DFT results

PBE0@PBE run on Ir2SbAsS2 (P2_1), (001) facet, 17.7 Å thick finished: calculated smallest direct gap = 1.757 eV
PBE run on MnCoBaGe2 (Fdd2), (010) facet, 10.6 Å thick (remark: doubtful) finished: density of states within about 0.2 eV of the Fermi level = 0.731 states/eV per atom, spin polarisation near the Fermi level = -8.52 %, largest spin moment on one atom = 3.494 μB